Computed values

compound  space group  case  lab value  theory  remark  formation energy [eV per atom]
Ti2Fe2In  P4/mbm  -  -  TM  doubtful: it includes the strain energy of another functional's geometry  -0.14
LiCuIn2Se2S2  C2  -  -  hybrid DFT (HSE06)  -  -0.82
BaMoSe3  Pm-3m  -  -  r2SCAN+rVV10  -  -1.03
ordered Ti2Mo0.5W0.5Ni  P4/mmm  -  -  r2SCAN+rVV10  -  -0.22
MgHgSe2  I-42d  -  -  SCAN  doubtful: it includes the strain energy of another functional's geometry  -0.80
AgLi8  I4/mmm  -  -  DFT (PBEsol)  -  -0.06
HfPdCu  I4mm  -  -  r2SCAN+rVV10  -  -0.55
CsRb2RhO4  I-4m2  -  -  DFT (r2SCAN)  -  -1.24
Au7Pt2  P-31m  -  -  DFT (LDA)  doubtful: it includes the strain energy of another functional's geometry  0.05
alpha-uranium trioxide  P-3m1  -  UO3 (orthorhombic): formation enthalpy = -1223.8 kJ/mol (298 K)  DFT (r2SCAN)  -  -3.17
Au2Cu  Cmmm  -  -  optB88-vdW  doubtful: it includes the strain energy of another functional's geometry  0.00
Sr2Cd2As3  C2/m  -  -  DFT (r2SCAN)  -  -0.93
RhCo3  Imm2  -  -  DFT (PBEsol)  -  0.04
Y2H2BrI3  P-6m2  ordered P3m1 structure with 15% unlike-atom pairs  -  PET-OMAD-S (machine-learned potential)  doubtful: it includes the strain energy of another functional's geometry  -1.46
CrSn2TaO8  Immm  -  -  hybrid DFT (HSE06)  -  -2.16
RuCo2NiSi2  P3m1  -  -  GAM  -  -0.73